DFT results

When a (100) slab of ordered In0.5Ga0.5As (P-4m2, #115) (slab thickness = 6.2 Å) is calculated with r²SCAN+D3(BJ)-ATM, the IP is 5.04 eV.